| Formula | System | Functional | Remark | Result |
|---|---|---|---|---|
| (101) face of alpha-cristobalite SiO2 carrying 4.9 hydroxyls per square nanometre as single silanols | C atom (in C7H9O2Si; bonded to 3 H and O) of the adsorbed product of the step O-SiPh(OMe)2* + H2O → O-SiPh(OH)(OMe)* + MeOH (earlier: SiPh(OMe)3 binds at O-H and loses OMe as MeOH), areal coverage of 0.61 per square nanometer | r²SCAN on r²SCAN+rVV10 geometries | the product may have lower forms | Bader charge on C in the ground state 0.48 e; Bader charge on C in the core-hole state, including the charge of the hole -0.58 e; core-hole-induced increase in the adsorbate's Bader electron count (overestimates CT) 0.07 |
| adsorbate-free Ru(0001) | C atom (in C14H17Ru; bonded to 3 C and Ru; C-C 1.43 to 1.50 Å, C-Ru 2.17 Å) of the adsorbed product of the step Ru(EtCp)2 → C14H17Ru* + H* (Ru(EtCp)2 dissociates at a C-H bond of an ethyl's CH3), areal coverage of 0.99 per square nanometer | r²SCAN on r²SCAN+rVV10 geometries | the product may have lower forms | Bader charge on C in the ground state -0.05 e |